a freestanding (1̄11)-oriented monoclinic HfO₂ (P21/c) thin film with a thickness of 2 cation layers (F substituted for O at 2 F per O, 4 O replaced per 44 Å² on each face) was studied in HSE06 on r²SCAN+rVV10 geometries (remark: not checked against measurements; it may have no barrier to the lower form; only metastable; the k-mesh can miss a band edge), where its VBM depth below the mean vacuum level of the two faces equals 11.00 eV, its depth of the conduction band minimum below the vacuum level, averaged over both faces equals 4.30 eV and its calculated band gap Eg (counting any surface states) equals 6.70 eV.
Within HSE06 on r²SCAN+rVV10 geometries, a free-standing (001) slab of polar orthorhombic (Pca21) ZrO₂ with 6 cation layers (polar c axis, 1×2 supercell, 1 OH⁻ adsorbed on the positive surface and as many H⁺ on the negative surface per 53 Å² cell) (remark: not checked against measurements; sensitive to the arrangement of H; the k-mesh can miss a band edge) is found to have an ionization energy (IE) of the surface toward which the polarization points of 8.78 eV, an E_vac − E_VBM at the negative polar surface of 7.47 eV, an electron affinity (positive polarization face) of 3.73 eV, an electron affinity E_vac − EC on the side with negative bound polarization charge of 2.42 eV and a calculated band gap Eg (counting any surface states) of 5.05 eV.